Calculated properties

| formula | symmetry | method | heat of formation [eV per atom] |
|---|---|---|---|
| triclinic C4Ca2N4S3Se | P1 | DFT (PBEsol) | -0.37 |